Calculations on Au2CaO4 [I41/a] with PBEsol yield a calculated VBM–CBM gap of 1.60 eV.
Calculations on Zr3Si5C8 [P-4] (+0.5% biaxial strain in the (100) plane) with HSE06@PBE yield a calculated minimum direct band gap of 1.147 eV.
Calculations on MnPbSr2O6 [P-3m1] with PBEsol (remark: not the ground state; without LO-TO splitting) yield a highest-frequency Γ mode without LO–TO splitting of 616 cm^-1.
Calculations on ordered Hf0.75Ti0.25O2 [I-42m] with PBEsol yield a lattice constant a of 4.985 Å, a unit-cell parameter c of 10.29 Å, a theoretical density of 9.237 g/cm³ and a mean NN distance of 1.970 Å.
With LDA, we obtain for CuPt-ordered In0.5Ga0.5As [R3m] (-1.2% biaxial strain in the (0001) plane) a calculated VBM–CBM gap of 0.00 eV. Experiment gives In0.5Ga0.5As (alloy) a band gap of 0.8 eV (polycrystal, 100 K, direct, n = 5e16 to 2.5e18 cm-3, photoconductivity).
With LAK, we obtain for NbTaLi2O6 [Fm-3m] a conduction-band effective mass of 0.45 m₀.
With r2SCAN, we obtain for CuAu-ordered InGaP2 [P-4m2] a softest optical mode frequency at q = 0 (negative if unstable) of 85.54 cm^-1.
Calculations on AgLaO2 [R-3m] (at 10 GPa) with AM05 yield a calculated minimum direct band gap of 2.995 eV.
Calculations on TiZrBa2O6 [P4mm] with rigid-ion Morse (force field) yield an atomic volume of 13.9 Å3/atom.
Calculations on CdSnSeTe [R3m] with PBE+D3(BJ) (remark: doubtful: the gap is so narrow that the bands may be crossed or inverted) yield a calculated VBM–CBM gap of 0.10 eV.
With PBEsol, we obtain for wurtzite indium antimonide (+3.6% biaxial strain in the (11-20) plane) a calculated VBM–CBM gap of 0.00 eV. In experiments on unstrained InSb (sphalerite, F-43m), the band gap is 0.17 eV (300 K, direct).
With LDA, we obtain for Tl3Al [P-6m2] (at 1 GPa) (remark: doubtful) a density of electronic states g(E) within roughly 0.2 eV on either side of the Fermi level of 0.334 states/eV per atom.
Calculations on rock salt scandium monosulfide (+0.75% biaxial strain in the (110) plane) with PBEsol (remark: without LO-TO splitting) yield a highest-frequency Γ mode without LO–TO splitting of 324 cm^-1.
With PBEsol, we obtain for a nanosheet of WSSe (+0.8% biaxial strain in its plane) (remark: doubtful) a conduction band minimum below the vacuum level of 4.09 eV.
Calculations on Al2S3 [Cc] (on the lattice of Ga2S3) with r²SCAN+rVV10 yield a calculated VBM–CBM gap of 3.33 eV. When unstrained Al2S3 (P61) is measured, the band gap is 4.1 eV.
With MACE-MPA-0 (machine-learned potential), we obtain for aluminum niobate [P-4m2] a C11 of 332.0 GPa, a C12 of 256.9 GPa, a C13 of 78.19 GPa, a C33 of 265.2 GPa and a C44 of -425.4 GPa.